MACE-MPA-0 (machine-learned potential) gives intermetallic Y₃Pd₂Al₇ (space group #166) (+2% uniaxial strain along [0001], other dimensions held) an energy relative to the unstrained structure of 3.714 meV per atom and a uniaxial normal stress (compression negative) of 3.033 GPa. AM05 predicts that KCO₂H (space group #63) (+2% biaxial strain in the (100) plane) has a hole effective mass mh* harmonically averaged over directions of 2.577 m_0. GGA-PBEsol gives hafnium gold nitride (Hf₃AuN) (space group #221) a bulk modulus B of 192 GPa. LDA gives HfVS3Te (space group P3m1) (+3% biaxial strain in the (0001) plane) a magnetic moment of 0.19 Bohr magnetons per atom.